First-principles data

We ran r²SCAN+SOC on Cd2MgPbSe6Zn2 (Cm, No. 8) and found that its heat of formation is -0.81 eV atom⁻¹.